Simulation summary

Task: estimate the HSE result for Na4CuI5 (space group Immm).
Answer: calculated min. direct gap 3.174 eV

Task: estimate the HSE result for wurtzite-stannite ZnAg2SiS4 (-1% biaxial strain in the (001) plane).
Answer: calculated min. direct gap 2.602 eV
In experiments on unstrained ZnAg2SiS4 (Pc), the optical gap is 3.28 eV.

Q: What does GW (G₀W₀@r²SCAN) give for monoclinic Au3SiF7 (space group Cm, No. 8)?
A: The calculated min. direct gap is 2.889 eV.

Q: What does DD-RSH-CAM give for monoclinic Al2ScYN4 (space group P2/m, No. 10)?
A: The calculated min. direct gap is 1.989 eV.